At the r²SCAN+rVV10 level, a (011) slab of Rb7Ce3GdMnS12 (C2) (remark: may be polar) shows a surface formation energy of 0.54 J/m2.
According to r²SCAN+rVV10, Na2Li7Mg3Au6In3Sn3 (P3m1) has a magnetic moment per atom of 0.00 μ_B/atom.
According to r²SCAN, NiAg4O (R3m) has an enthalpy of formation of -0.22 eV per atom.
According to r²SCAN, a neutral Zn vacancy (VZn) in Zn2H2O (I-4m2) has a change in net spin moment caused by a single vacancy of 0.00 Bohr magnetons.
According to r²SCAN, YPt8 (I4/mmm) has an elastic shear modulus of 76 GPa and a Young's modulus E of 204 GPa.
At the r²SCAN level, Er2Pt9Ga3 (C2/c) shows an enthalpy of formation of -0.95 eV per atom.
According to r²SCAN, LaCeN3 (Cmcm) has an elastic shear modulus of 77 GPa and a Young's modulus E of 196 GPa.
At the r²SCAN level, TlPbIn9Hf3(BO3)14 (R3) shows a magnetic moment per atom of 0.00 μ_B/atom.